Calculated properties

PBE run on Ba2InSbO6 (Fm-3m) finished: ΔEf = -2.10 eV/atom
r²SCAN run on Fe3Cr5S12 (P1) finished: ΔEf = -0.83 eV/atom
HSE06 run on hexagonal Rb3Bi (P63/mmc) finished: calculated Eg^dir = 0.39 eV
r2SCAN+rVV10 run on Bi4O5S (Pmn2_1) finished: ΔEf = -1.17 eV/atom
r²SCAN run on BaMnSi (P4/nmm) finished: crystallographic density Dx = 4.65 g/cm^3, signed distance to the hull of all other phases (positive above) = -30 meV per atom, cohesive energy per atom = 3.73 eV/atom, electronic DOS g(EF) = 0.13 per eV per atom
r²SCAN run on Cs6AuBiF2 (Fm-3m) finished: rigidity modulus = 9 GPa, Young's modulus E = 22 GPa
PBE run on Ti3Be3Al (Cmcm) finished: magnetization M = 0.00 μB per atom
r²SCAN run on Rb2NaMnF6 (I4/mmm) finished: crystallographic density Dx = 4.01 g/cm^3, signed distance to the hull of all other phases (positive above) = -32 meV per atom, cohesive energy per atom = 4.15 eV/atom
r2SCANh run on Ra2SiS4 (Pnma) finished: volume per atom = 27.9 Å^3/atom
PBE run on GdScRh2 (P4/mmm) finished: ΔEf = -0.49 eV/atom
r2SCAN+rVV10 run on ScSeBr (P3m1) finished: ΔEf = -1.93 eV/atom
PBE run on dilithium molybdate (I-42m) finished: ΔEf = -2.15 eV/atom [experimental value: Li2MoO4 (R-3): formation enthalpy -363.36 kcal/mol (298 K)]